First-principles data

a Ga vacancy with added 3 H near the interface of Al2O3 on GaN(0001), 0.8 Å into the GaN from interface 1, the Ga face, (0001), of GaN against Al2O3
functional: r2SCAN
remark: one site in one model; this method missed its lab check
N–H bond length in charge state 0: 1.015 Å
ωe of the N-H stretch, charge state 0: 3506 1/cm
anharmonic nitrogen-hydrogen stretching wavenumber, charge 0: 3359 1/cm
harmonic N-D stretch wavenumber at charge state 0: 2562 1/cm
anharmonic ν(N-D), q = 0: 2483 1/cm

fourth transition state in the aqueous cleavage of the Si-N bond of Si(NHSiH3)F2-NHSiH3 (a cluster model of silicon nitride) by two HF, 3 further explicit waters, etchant at 1 mol/L, its parts already together, associative path; at this point: Si-O forms
functional: B3LYP-D4/C-PCM
Si–N distance to the leaving group: 1.892 Å
modulus of the imaginary frequency ωi: 71 1/cm
incipient Si–O bond length: 3.048 Å
attack angle relative to the bond to the leaving group: 65 °